HfZrN2O (space group #8), neutral N vacancy (site 4 of 6), periodic cell with 30 atoms | GGA-PBEsol | theoretical maximum bandgap in the neighbourhood of the Fermi energy: 1.003 eV | theoretical E_gap (HOMO-LUMO): 0.000 eV
ZrTiSi2 (space group #26), (010) surface plane, 10.3 Å thick layer | BLYP | work function Φ: 3.10 eV
B3P2As (space group #119), neutral B vacancy (next to 2 As and 2 P), periodic cell with 30 atoms | r²SCAN | average outward displacement of the defect's nearest neighbors: -0.044 Å | largest displacement magnitude among host-lattice atoms: 0.191 Å
YInN2 (space group #44), Cd on the Y site (site 3 of 4), 1 in every 8 substituted | GGA-PBE | cell parameter a: 4.836 Å | lattice parameter b: 4.831 Å | cell parameter along the c axis: 19.11 Å | ⟨d⟩ from the doped site to its 6 NNs: 2.474 Å | atomic volume change ΔΩ/Ω0: -0.337 %
Cu3Au-type TiZn3, (111) surface plane, 4.5 Å thick layer | DFT-LDA (remark: doubtful) | electronic density of states near the Fermi level (within about 0.2 eV): 0.672 states/eV per atom
HfNb3N4 (space group #44), neutral Nb antisite on the Hf site, 32-atom host supercell, chemical potentials taken from the elemental phases | GGA-PBEsol | defect formation energy: 1.05 eV
zinc-blende CdO, (110) surface plane, 9.0 Å thick layer | rSCAN | theoretical minimum vertical band gap: 0.742 eV; vs experimental value: bulk CdO (rock salt, Fm-3m): smallest direct gap 2.3 eV
TiNbCN (space group #160), (11-20) surface plane, 4.6 Å thick layer | vdW-DF-C09 (remark: doubtful) | electronic density of states near the Fermi level (within about 0.2 eV): 0.488 states/eV per atom
TiW (space group #65), (100) surface plane, 6.3 Å thick layer | GGA-PBEsol | electronic density of states near the Fermi level (within about 0.2 eV): 1.746 states/eV per atom
2H-GaS, 2D form, 1-layer-thick film | r2SCAN+D3(BJ) (remark: doubtful) | hole conductivity effective mass (directional harmonic mean): 3.660 m_0
CdBiS2Cl (space group #62), (001) surface plane, 18.8 Å thick layer | DFT-LDA | valence band maximum below the vacuum level: 5.28 eV
TaSbO5 (space group C2/m), neutral Ta vacancy, 28-atom cell, from the pure elements | GGA-PBE | defect formation energy: 16.76 eV